First-principles data

DFT (PBEsol) run on Cd3Al2Se6 [R3] finished: atomic volume = 26.9 Å³/atom
r2SCAN+rVV10 run on HfVS₃Te [P3m1] finished: atomic volume = 22.6 Å³/atom
HSE06 hybrid DFT run on FeIrNiGa [F-43m] finished: theoretical energy gap = 0.00 eV
SevenNet-0 (machine-learned potential) run on RbGeBi [P6₃mc] finished: bulk modulus = 16 GPa